[PET-OMat-S (machine-learned potential)] Y3NiAl3Ge2 (P-62m): energy of formation = -0.78 eV per atom